We ran r²SCAN on P diffusion along the Σ13 (31-40)[0001] symmetric tilt grain boundary in hcp Ru (remark: this method missed its lab check) and found that its Q = E_f + Em along [0001] (E_f = 0 if no defect must form) is 2.34 eV, its Q = E_f + Em along [5-720] (E_f = 0 if no defect must form) is 2.72 eV, its activation energy difference relative to bulk diffusion, along the easiest direction is -1.28 eV and its activation energy in the easiest direction minus the bulk value, plus the segregation energy is -3.52 eV.